At the HSE06 level, an O vacancy with added N near the interface of amorphous La2O3 on amorphous SiO2 (1.8 Å into the amorphous La2O3 from interface 1) (remark: one site in one model; a metastable level; the passivant doesn't stay bonded at the defect; includes a wider rearrangement of the stack; an unsure charge correction; this method missed its lab check) shows a thermodynamic transition level ε(+3/+2) relative to the valence band maximum of amorphous La₂O₃ of 2.10 eV.

According to RPBE on rescaled r2SCAN geometries, the Cu-P complex formed by replacing two Mo atoms with one Cu and one P in cubic molybdenum [Im3̄m, no. 229] (108-site supercell, 4.45 Å apart, on lattice sites 4.46 Å apart, sharing 2 host neighbours) (remark: the same calculation in r2SCAN missed its lab check on indium's pairs in Cu and Ag; may not be converged with the k-mesh) has an E_b (positive if bound) of 0.005 eV.

At the RPBE//rev-vdW-DF2 level, the reaction HI* → H* + I* on Ni-terminated δ-Ni2Si(100) (axes b < a < c) precovered with 6.7 I per nm² (1.05 nm² cell) (remark: not checked against measurements) shows a ΔE of reaction with adsorbates at infinite separation of -0.52 eV.

At the transition-state theory on r2SCAN+rVV10 level, a single Au atom adsorbed on Ru(0001) at a biaxial strain of −1.5% (remark: not checked against measurements; the program warned about an electronic state) shows a hopping rate per path in the easiest direction at 25 °C of 1.7e+10 s⁻¹ and a hopping rate per path in the easiest direction at 100 °C of 3.9e+10 s⁻¹.

According to HSE06 on r2SCAN geometries, an extra Ir atom in borophosphosilicate glass with three B and two P to 14 Si (charge 0, mean over cells) (remark: not checked against measurements; the glass is a bond-switching model) has a ΔE‡ for 10 Å migration from the lowest-energy site of 2.43 eV.

According to r2SCAN+rVV10, I-adsorbed W(110) (θ = 4.7 I/nm², initially adsorbate-free surface) (0.85 nm² cell) has a mean QTAIM (Bader) atomic charge of added I bonded to 3 W of -0.43 e and an average I–W distance for added I with 3 bonded W neighbours of 2.869 Å.

At the r2SCAN+rVV10//rev-vdW-DF2 level, the step Si₃H₈* → SiH₃SiH₂SiH₂* + H* on EtCp-precovered CoSi(100) (Co/Si termination, 1.9 EtCp nm⁻²) (1.56 nm² cell) (remark: not checked against measurements; it may split as it lands; the slab's lower magnetic state isn't used) shows a ΔE of reaction with adsorbates at infinite separation of -0.69 eV.

According to transition-state theory on r2SCAN+rVV10, one H2 molecule in Hf₂Si₂O₅N₂ (amorphous) (at one cell's bottleneck, in a ring of 3 Hf, 2 Si, 2 N and 3 O atoms, centred 1.61 Å from the nearest atom of the undisturbed glass, closest contact H to O 1.75 Å) (remark: not checked against measurements; a learned potential made the glass; uncertain by an order of magnitude or more; a real film may be far more permeable) has a common logarithm of that cell's permeation coefficient in mol/(m s Pa) for a dilute gas at 25 °C of -32.4, a common logarithm of that cell's permeation coefficient in mol/(m s Pa) for a dilute gas at 200 °C of -25.4, a common logarithm of that cell's permeation coefficient in mol/(m s Pa) for a dilute gas at 400 °C of -21.9 and a common logarithm of that cell's permeation coefficient in mol/(m s Pa) for a dilute gas at 900 °C of -18.3.

At the DD-PBE0 on HSE06 geometries level, a pair made of a vacancy on the aluminum sublattice and a silicon-for-aluminum substitution (VAl–SiAl) in aluminum nitride (charge +1, spin 3/2, about C1 symmetry, nucleus: Si with 4 N at 1.70 to 1.79 Å, part of the defect, 5.02 Å from the atom with the most spin) (remark: the ground state is unsure) shows a Voronoi spin population of the atom of -0.001 electrons.

According to HSE06 on r2SCAN geometries, a Zn atom (bonded to 3 O; to 4 O without the defect; 1.95 Å from the defect) at an O vacancy (charge 0; the missing O was bonded to 1 In and 3 Zn; nearest metals In at 1.8 Å, Zn at 1.9 Å, Zn at 2.1 Å, Zn at 2.7 Å and Zn at 3.7 Å) in amorphous InGaZnO_x (In/Ga/Zn molar ratio 5/1/6) (remark: such values missed their lab check; a learned potential made the glass) has a zinc-67 quadrupolar coupling C_Q of 24.4 MHz.

At the r2SCAN with semicore states level, an O atom (bonded to 2 In, 1 Ga and 1 Zn at 1.89 to 2.22 Å) in amorphous InGaZnO_x (In/Ga/Zn molar ratio 5/1/3) (defect-free, quenched sample 6) (remark: such values missed their lab check; a learned potential made the glass) shows a ¹⁷O quadrupole coupling C_Q (eQV_zz/h) of 3.66 MHz.

At the ωB97M-V/C-PCM//B3LYP-D4 level, the Br₂-induced oxidation in water of the Cd–Se linkage in a Cd(OH)(H₂O)₂–SeH cluster representing CdSe (3 further explicit waters, etchant at 1 mol/L, multistep oxidation) (remark: this method missed its lab check; no saddle was found, so a constrained structure stands in for it; in ωB97M-V/SMD it lies below a neighboring minimum, so is no barrier from that side; includes the metal's uptake of water; the metal may hold too few waters) shows a Gibbs free energy of TS2 (Br–Br bond cleavage) relative to the separated reactants at 25 °C of -61.0 kJ mol⁻¹.

At the PW6B95-D3(BJ)//ωB97X-D3(BJ) level, the gas-phase protolysis GeCl2(OCH3)2 + CH3OH → GeCl(OCH3)3 + HCl shows an enthalpy change from reactants to products at 298 K of 27.0 kJ mol⁻¹.

At the transition-state theory on HSE06-D3(BJ)//r2SCAN+rVV10 level, the etch step ClF3(g) → ClF2 (near the surface, with no covalent bond to it) + F (on 1 Se), where the ClF2 is held as an anion (ClF3 breaking its Cl-F bond) on monolayer WSe2 (1.51 nm² cell) (remark: not checked against measurements; its electronic state is in doubt) shows a log₁₀[r(1 Torr, 25 °C)/s⁻¹] for reaction from the gas phase (r per free site) of -0.1, a log₁₀[r(1 Torr, 250 °C)/s⁻¹] for reaction from the gas phase (r per free site) of 0.9, a log₁₀[r(1 Torr, 600 °C)/s⁻¹] for reaction from the gas phase (r per free site) of 1.7, a decadic logarithm of the barrier-crossing rate constant in s⁻¹ from the adsorbed state at 25 °C of 5.2, a decadic logarithm of the barrier-crossing rate constant in s⁻¹ from the adsorbed state at 250 °C of 8.4 and a decadic logarithm of the barrier-crossing rate constant in s⁻¹ from the adsorbed state at 600 °C of 10.1.

According to DD-PBE0 on HSE06 geometries, a sulfur-for-oxygen substitution (SO) in HZO [Pc, no. 7] (polar orthorhombic phase, Hf and Zr in alternate (001) planes, charge +3, spin 1/2, on the O site with 2 Hf and 1 Zr at a mean 2.11 Å, about C1 symmetry, nucleus: O with 2 Hf at 2.11 to 2.43 Å and 2 Zr at 2.24 to 2.27 Å, 2.54 Å from the atom with the most spin) (remark: this charge is never the stable one) has an isotropic ¹⁷O HFCC of -7.88 MHz, an anisotropic ¹⁷O hyperfine coupling constant b (A∥ = a + 2b) of -4.16 MHz, an electric quadrupole interaction constant eQV_zz/h of O-17 of -1.16 MHz and a Voronoi spin population of the atom of 0.024 electrons.

According to PBEsol, the band of the antisymmetric N-H stretch of NH2 bonded to Hf (one mode per cell) at the reacting site before the step N-Hf(NH2)(NMe2)2* + NH3 → N-Hf(NH2)2(NMe2)* + HNMe2 (earlier: Hf(NMe2)4 binds at N-H and loses NMe2 as HNMe2, then NH3 replaces the grafted group's NMe2 with NH2, releasing HNMe2) on NH₂/NH-terminated β-Si₃N₄(0001) (6.0 NH₂ nm⁻², 6.0 NH nm⁻²) (1.5 nm² cell) has an average length of the stretching bonds of 1.024 Å.

According to LDA, CuGaP₂S₆ monolayer, CuInP₂S₆ structure type (relaxed from a polar start, dipole pointing up) (remark: not checked against measurements; another form is lower than the polar one) has an absolute VBM position (referenced to the vacuum above) of -5.931 eV and a conduction band edge with respect to the vacuum level above the slab of -4.305 eV.

At the r2SCAN ΔSCF level, the nearest metal to an H on metal at an O vacancy holding one H (charge -1; with two electrons trapped on metals) in amorphous InGaZnO_x (In/Ga/Zn molar ratio 2/3/1) (remark: not checked against measurements; a learned potential made the glass; most sites are probably less stable than at charge +1) shows a 1-standard-deviation spread of the In 3d XPS chemical shift over the 5 sites at which that atom is indium of 0.29 eV.

According to LDA on r2SCAN+rVV10 geometries, a (100) slab in vacuum with 2 cation layers cleaved from bulk α-PbO₂-type SnO₂ (space group Pbcn) (indexed on a 4.7 × 5.7 × 5.2 Å cell, bare) (remark: not checked against measurements) has a surface energy (mean of both faces) of 1.85 J/m², a formation energy from the bulk rutile polymorph (P42/mnm) of 1768.7 meV per cation, a bulk energy difference ΔE (parent crystal minus P42/mnm rutile) of 36.8 meV per cation and an absolute vacuum-level difference between the two surfaces of 0.00 eV.

At the PBEsol level, a single Al adatom on Ti(0001) under 1.5% of biaxial compression (remark: the program warned about an electronic state) shows a shortest distance to an Ti atom at the most stable adsorption site of 2.54 Å, an adsorption height at the most stable site, measured from the clean surface's topmost atom of 1.97 Å and a magnitude of the Hirshfeld atomic spin population N↑ − N↓ of the adatom at the minimum-energy site of 0.01 μ_B.

At the HSE06 level, an O vacancy near the amorphous SiO₂/β-Ga₂O₃(2̄01) interface (2.9 Å into the β-Ga2O3 from interface 1, at a site bonded to 4 Ga) (remark: one site in one model; this method missed its lab check) shows an effective correlation energy U_eff at charge state 0 of 1.73 eV.

At the ωB97M-V/SMD//B3LYP-D4 level, the aqueous-phase hydrolysis of the In-As linkage by water in the In(OH)₂(H₂O)-AsH₂ cluster representing InAs (no further explicit waters, etchant at 1 mol/L, hydrolysis) (remark: this method missed its lab check; the metal has fewer neighbors than in many solids, so may react far more easily than its film; the metal may hold too few waters; ωB97M-V's barriers on metals are below measured ones) shows a ΔG‡ at 25 °C (maximum rise in G from the reactants or any prior minimum) of 116.8 kJ mol⁻¹ and a log10(k_Eyring/s⁻¹) per bond at 25 °C in pure water of -7.7.

At the PW6B95-D3(BJ)//ωB97X-D3(BJ) level, the gas-phase abstraction MoO2(acac)2 + CH3 → MoO2(CH3C(O)CHC(CH2)O)(acac) + CH4 (acac: acetylacetonate) (remark: the same calculation in ωB97M-V missed its lab check on transition metals' reaction enthalpies) shows an enthalpy change from reactants to products at 298 K of -57.8 kJ mol⁻¹.

According to HSE06, an extra carbon atom in an interstitial position near the Al₂O₃/SiC(0001) boundary (4H polytype) (1.1 Å into the amorphous Al2O3 from interface 1, the Si face, (0001), of 4H-SiC against Al2O3, bonded to 1 Al + 2 O at charge +2, bonded to 3 Al + 1 O at charge -2) (remark: one site in one model; includes a wider rearrangement of the stack; this method missed its lab check; includes rebonding) has an E_opt(+1 → 0) above E_V of 4H-SiC of 3.03 eV, a reorganization energy in the final charge state, q = +1 → 0 of 1.46 eV, an E_opt(0 → +1) above E_V of 4H-SiC of -0.19 eV, a reorganization energy in the final charge state, q = 0 → +1 of 1.77 eV and a ΔQ between the relaxed geometries of charge states +1 and 0 of 7.4 amu^½ Å.

According to binary-encounter-Bethe (BEB) theory on G0W0 levels//ωB97X-D3(BJ), gaseous TiClBr3 (name: tribromochlorotitanium) (remark: not checked against measurements) has a total electron-impact ionization cross section at 100 eV of 18.0 Å², a total electron-impact ionization cross section at 200 eV of 13.8 Å², a total electron-impact ionization cross section at 500 eV of 7.82 Å² and a total electron-impact ionization cross section at 1000 eV of 4.68 Å².

At the B3LYP-D4/C-PCM level, the aqueous first transition state for cleaving the Al-Sb bond of Al(OH)₂(H₂O)-SbH₂ (an AlSb cluster) by acid hydrolysis involving H₃O⁺ (3 further explicit waters, etchant at 1 mol/L, hydrolysis; at this point: Al-Sb breaks) shows a magnitude of the imaginary frequency ν‡ of 77 1/cm.

At the r2SCAN ΔSCF on r2SCAN+rVV10 geometries level, an In atom (in C5H13InNO; bonded to C and O, and to 2 O of the surface) of the adsorbed product of the step O-InMe(dmp)* + H2O → O-In(OH)(dmp)* + CH4 (earlier: InMe2(dmp) binds at O-H and loses Me as CH4; dmp = 3-dimethylaminopropyl) on hydroxyl-terminated wurtzite ZnO(0001) with bridging OH at a surface density of 5.6 nm⁻² (coverage 0.92 per nm²) (remark: its lab check passed, but had no case like this; the slab has an unscreened polarization field; the slab's own field lowers the top's lines by roughly 0.2 eV against the substrate's; its calibration, in a metal, may not carry over; the product may have lower forms) shows an In 3d5/2 core-level binding energy (CLBE, from the surface's pre-adsorption vacuum level, aligned to one measured peak) of 447.42 eV.

At the PW6B95-D3(BJ)//ωB97X-D3(BJ) level, the ligand redistribution HfH₃Cl(g) + SiH₄(g) → HfH₄(g) + SiH₃Cl(g) (remark: not checked against measurements) shows an enthalpy change from reactants to products at 298 K of 139.5 kJ mol⁻¹.

At the TASK on r2SCAN geometries level, bulk GaP (F-43m) in which 1.56% of the phosphorus sites are occupied by carbon (impurity density 3.9×10²⁰ cm⁻³) (periodic array of neutral dopants, at the undoped r2SCAN lattice, no spin-orbit coupling) (remark: the same calculation in HSE06 missed its lab check) shows a theoretical ΔE_g on doping (host-like band edges) of -0.003 eV.

At the PBEsol on HSE06 geometries level, a beryllium-for-aluminum substitution (BeAl) in corundum (aluminum oxide) (charge +2, spin 3/2, about C3 symmetry, nucleus: Al with 6 O at 1.85 to 1.97 Å, 1.92 Å from the atom with the most spin, mean of 3 alike) (remark: the isotropic part lacks core polarization) shows an a_iso(²⁷Al) of -4.84 MHz and a ²⁷Al anisotropic hyperfine constant b (A∥ = a + 2b) of 0.31 MHz.

According to DD-PBE0 on HSE06 geometries, a pair made of a zirconium-for-yttrium substitution and a zirconium-for-yttrium substitution (ZrY–ZrY) in bixbyite yttria (charge -1, spin 1/2, on the Y site with 6 O at a mean 2.28 Å and the Y site with 6 O at a mean 2.28 Å, about C1 symmetry, nucleus: Y with 6 O at 2.25 to 2.36 Å, 3.76 Å from the atom with the most spin) has a Voronoi spin population of the atom of 0.061 electrons.

According to binary-encounter-Bethe (BEB) theory on G0W0 levels//ωB97X-D3(BJ), gaseous SnMe2 (name: dimethyltin) (remark: not checked against measurements) has an electron-impact ionisation rate coefficient for Maxwellian electrons at kT = 2 eV of 7.8e-16 m³/s, an electron-impact ionisation rate coefficient for Maxwellian electrons at kT = 3 eV of 4.6e-15 m³/s, an electron-impact ionisation rate coefficient for Maxwellian electrons at kT = 5 eV of 2.3e-14 m³/s and an electron-impact ionisation rate coefficient for Maxwellian electrons at kT = 10 eV of 1e-13 m³/s.